DFT results

## InGaZnO₄ in the amorphous state, O atom (bonded to 1 In, 1 Ga and 1 Zn; 3.83 Å from the defect) at interstitial H (charge -1; as H on metal; nearest metals Ga at 1.6 Å, Zn at 1.8 Å, Zn at 2.9 Å, Ga at 3.1 Å and Zn at 3.5 Å)
HSE06 on r²SCAN geometries results
remark: such values missed their lab check; a learned potential made the glass; usually not the lowest form at this charge; includes a lasting rearrangement of the glass
nuclear quadrupole coupling constant C_Q of ¹⁷O: 5.25 MHz

## rhodium metal [Fm-3m], ruthenium on a lattice site (RuRh)
optB86b-vdW on r²SCAN geometries results
remark: not checked against measurements
dissolution energy of Ru, referenced to bulk Ru: 0.05 eV

## Ta(100) slab
GGA-PBEsol results
work function φ: 3.9 eV

## isolated W adatom on a monolayer of Ag grown pseudomorphically on W(110)
r²SCAN+rVV10 results
remark: this method missed its lab check on metal adatoms; the clean slab's structure differs between functionals; the added element's arrangement is assumed
adsorption energy referenced to the isolated gas-phase atom (negative if bound): -2.932 eV

## gas-phase DI channel e⁻ + MnI(CO)₅ → 2e⁻ + Mn(CO)₅⁺ + I
r²SCAN-D4//ωB97X-D3(BJ) results
remark: not checked against measurements
thermochemical onset at 0 K: 10.08 eV

## a-InGaZnO (In:Ga:Zn = 1:2:1), Zn atom (neighbours O at 1.89, 1.99 and 2.01 Å; nearest metal Ga at 2.91 Å; 1.77 Å from the defect) at an O vacancy (charge +1; the missing O was bonded to 2 Ga and 1 Zn; nearest metals Zn at 1.8 Å, Ga at 1.9 Å, Ga at 2.3 Å, Ga at 2.9 Å and Ga at 3.6 Å)
LAK on r²SCAN geometries results
remark: a learned potential made the glass; this form is never the stable one in HSE06
N_s↑ − N_s↓ in the atom's PAW sphere: 0.025 electrons
p-electron spin moment of the atom within its PAW sphere: 0.039 electrons
d spin density integrated over the atom's PAW sphere: 0.015 electrons

## AlMe2Cl adsorbed on bare wurtzite ZnO(10-10), coverage 0.75 per nm², intact
RPA+rSE@PBEsol//r²SCAN+rVV10 results
remark: not checked against measurements; counts from the monomer, though the vapour can be largely dimers; at best metastable, as a reacted form is lower in r2SCAN+rVV10
E_ad (negative values indicate attraction to the surface): -2.69 eV

## a-InGaZnO (In:Ga:Zn = 5:1:6), metal atom (of those within 4 Å) whose 1s level changes most at an O vacancy (charge +2)
LAK on r²SCAN geometries results
remark: such values missed their lab check, which had only other elements; a learned potential made the glass; some sites aren't minima in HSE06; some sites include a lasting rearrangement of the glass
mean absolute ¹¹⁵In NQCC (C_Q) for 8 sites occupied by In: 321 MHz
¹¹⁵In nuclear quadrupole coupling constant C_Q (absolute value, minimum over 8 indium sites): 171 MHz
maximum magnitude of the ¹¹⁵In quadrupolar coupling constant C_Q over 8 In sites: 583 MHz
1σ spread in the magnitude of C_Q(¹¹⁵In) across 8 In sites: 139 MHz
¹¹⁵In C_Q magnitude (mean of the 4 sites with 4 O neighbors): 403 MHz
¹¹⁵In C_Q magnitude (mean of the 3 sites with 5 O neighbors): 237 MHz

## single Sb-for-Mo substitution 4.1 Å under the terminating Si plane of Mo₃Si(110)
r²SCAN+rVV10 on rescaled rev-vdW-DF2 geometries results
remark: the same calculation in rev-vdW-DF2 missed its lab check on pure metals
formation energy of substitutional Sb at the Mo site relative to SbH₃(g) − 3/2 H₂(g) and Mo(s): 1.81 eV

## gaseous BHEt, name: ethylhydridoboron
binary-encounter-Bethe (BEB) theory on Hartree-Fock orbitals with an ωB97M-V threshold results
remark: not checked against measurements
peak value of the total electron ionisation cross-section Q_ion: 8.12 Å²
peak position of the electron-impact ionization cross section: 70 eV

## strontium–lanthanum neutral-atom pair in isolation, energetically lowest electronic state obtained
scalar-relativistic r²SCAN results
ΔE from the lowest to the next-lowest electronic configuration found at R = 2 Å: 0.46 eV
ΔE from the lowest to the next-lowest electronic configuration found at R = 2.2 Å: 0.31 eV
ΔE from the lowest to the next-lowest electronic configuration found at R = 2.4 Å: 0.14 eV
ΔE from the lowest to the next-lowest electronic configuration found at R = 2.6 Å: 0.02 eV
ΔE from the lowest to the next-lowest electronic configuration found at R = 2.8 Å: 0.03 eV
ΔE from the lowest to the next-lowest electronic configuration found at R = 3 Å: 0.01 eV

## gaseous ClCO, name: chloroformyl radical
B2GP-PLYP-D3(BJ)//ωB97X-D3(BJ) results
adiabatic ionization energy (AIE): 8.30 eV

## gas-phase reaction SiH3Cl → SiHCl + H2
RPBE//PBE0-D3(BJ) results
remark: the same calculation in ωB97M-V missed its lab check on main-group barriers
transition-state enthalpy relative to reactants at 298 K, one step: 230.0 kJ/mol

## Mg/Ti co-substituted wurtzite AlN with cation-site fractions of 16.7% Mg and 16.7% Ti, (0001) growth plane, -3% biaxial strain, one quasi-random Al₃₂Mg₈Ti₈N₄₈ simulation cell, free of domain walls
r²SCAN results
remark: not checked against measurements
piezoelectric coefficient e33: 1.04 C m⁻²
piezoelectric coefficient e31: -0.70 C m⁻²
piezoelectric coefficient e15: -0.43 C m⁻²
e31,eff of a substrate-clamped thin film: -1.07 C m⁻²

## 4H-silicon carbide, palladium substitutional on silicon (PdSi), energetically preferred configuration in each charge state
HSE results
remark: not checked against measurements
defect relaxation volume in charge state -1 at E_F = E_VBM: 7.3 Å3
relaxation volume (charge state -1, electron reservoir at the CBM): 6.9 Å3
sensitivity of the defect formation energy to biaxial tensile strain in the (001) plane, charge state -1, electron chemical potential at the VBM: -154 meV/%
dE_f/dε (uniaxial stress ∥ [100], tensile ε > 0, q = -1, E_F = E_VBM): -61 meV/%

## α-quartz silica, phosphorus substitutional on silicon paired with hydrogen in an interstitial position (P_Si–Hᵢ), charge +1, spin 1/2, about C1 symmetry, nucleus: Si with 4 O at 1.59 to 1.68 Å, 2.83 Å from the atom with the most spin
r²SCAN on HSE06 geometries results
remark: this charge is never the stable one; the isotropic part lacks core polarization
²⁹Si a_iso: 3.25 MHz
²⁹Si dipolar hyperfine coupling T (A∥ = a_iso + 2T): -0.74 MHz